{"formula": "CdGaSbTe", "sg": "R3m", "xc": "Boltzmann equation in r2SCAN+rVV10", "ratio of the best direction's lattice thermal conductivity to the worst's at 300 K by the Boltzmann equation in r2SCAN": 1.26, "lattice thermal conductivity in its worst direction at 300 K by the Boltzmann equation in r2SCAN [W/(m K)]": 5.85, "mean width of the phonons, as a share of their frequency, in r2SCAN with dispersion forces at 300 K [%]": 1.3, "mean lattice thermal conductivity at 300 K by the Boltzmann equation in r2SCAN [W/(m K)]": 6.87}